Calculated properties

Within non-spin-polarized r²SCAN+rVV10//rev-vdW-DF2, the formation of CH3* and CH2* from C2H5* on IrAl(110) (remark: the same calculation in rev-vdW-DF2 missed its lab check; these minima needn't be the lowest) is found to have a forward activation energy from the local minimum immediately preceding the transition state of 1.506 eV and a barrier of the reverse reaction from the nearest minimum on the product side of the transition state of 1.098 eV. Within ωB97M-V//ωB97X-D3(BJ), the gas-phase dissociation MoEtCl⁻ (rearranged) → MoEt⁻ + Cl (remark: not checked against measurements) is found to have an E_diss at 0 K of 4.96 eV. H2 adsorbed on a full inhibitor layer of benzenethiol (bound by PhSH + NH2* → C6H5S* + NH3; 3.4 per nm²) on a-Si3N4 with 4.3 NH2/nm² and 4.3 NH/nm² (1.16 nm² cell, gas at 10 Pa) was studied in transition-state theory on ωB97M-V//r²SCAN+rVV10 (remark: r2SCAN+rVV10 missed its lab check on layers' densities and losses; one patch of a glass that a learned potential made; the slab has a lower form), where its log10 of the fractional coverage of physisorbed or chemisorbed intact molecules in equilibrium with the gas at 250 °C, not counting reactions equals -7.5. Within r2SCAN, Cu at the [-111] Σ13 (431) symmetric tilt grain boundary in bcc Mo (substituting for Mo 2.3 Å from the boundary plane, one solute atom per 1.01 nm²) (remark: this method missed its lab check) is found to have an energy change on moving the solute from a substitutional site in bulk Mo to the segregation site of -0.29 eV.